DFT results

Compound, Symmetry, System, Functional, Remark, Result
InP, #216, "ISF lying in the (111) plane, n = 10×10²⁰ cm⁻³", r2SCAN, not checked against measurements, planar fault energy 21.7 mJ/m²
the gas-phase ligand exchange GeCl4 + Al(CH3)3 → GeCl3CH3 + Al(CH3)2Cl, -, -, ωB97M-V//ωB97X-D3(BJ), -, "κ_Eckart (highest TS, 100 °C) 1; κ_Eckart (highest TS, 200 °C) 1; κ_Eckart (highest TS, 300 °C) 1; κ_Eckart (highest TS, 400 °C) 1"